Computed values

Crystal	Space group	Theory	Net moment [μB per atom]
Co2FeIr	#225	r2SCAN	2.0